Within r2SCAN with HSE06 band edges, Nb vacancy in Sr2GaNbO6 (I4/m) is found to have a transition level ε(3+/2+) measured from the VBM of 1.17 eV, a transition level ε(3+/2+) measured down from the CBM of 3.79 eV, a transition level ε(−/5−) measured from the VBM of 1.90 eV and a transition level ε(−/5−) measured down from the CBM of 3.06 eV. Within r2SCAN meta-GGA, Sc2GeO5 (001) (#15) (a half layer of O termination above GeO, Sc, a half layer of O and O) is found to have a surface energy γ of 1.1 J/m^2. Within r2SCAN with HSE06 band edges, the C vacancy (VC) in 27R-SiC (crystallographic site 3a located at 0, 0, 0.25) is found to have a transition level ε(2+/+) measured from the VBM of 1.68 eV, a transition level ε(2+/+) measured down from the CBM of 1.24 eV, a transition level ε(+/0) measured from the VBM of 2.01 eV, a transition level ε(+/0) measured down from the CBM of 0.91 eV, a transition level ε(0/−) measured from the VBM of 2.78 eV and a transition level ε(0/−) measured down from the CBM of 0.14 eV. Within r2SCAN+rVV10, a random alloy of GeSe0.208S1.792 (Fdd2) is found to have a V/N of 26 Å^3/atom. Within r2SCAN meta-GGA, a random solid solution of In0.75Mn0.25N (#186) is found to have a ΔE_mix of 77.8 meV/atom, an interaction parameter Ω of 0.830 eV per shared site, a mass density of 6.48 g/cm³ and a (V − V_Vegard)/V_Vegard of 1.7 %. A substitutional F impurity at the O site (FO) in HfAs2O7 (#14) (site 4e, (x, y, z) = (0.46, 0.07, 0.36), μ limit with the lowest defect E_form) was studied in r2SCAN with HSE06 band edges, where its defect formation energy E^f for a mid-gap Fermi level equals 1.15 eV. The Lu–Nb complex (LuHf–NbHf) in monoclinic HfO2 was studied in HSE06 hybrid DFT, where its net magnetic moment of the defect with charge +1 equals 1 μ_B, its net magnetic moment of the defect with charge 0 equals 0 μ_B, its net magnetic moment of the defect with charge -1 equals 1 μ_B and its net magnetic moment of the defect with charge -2 equals 2 μ_B. A substitutional S impurity at the O site (SO) in α-PbO2-type GeO2 was studied in r2SCAN with HSE06 band edges (remark: further charges may be stable), where its PL FWHM (300 K, hole capture, initial charge 0) equals 0.61 eV.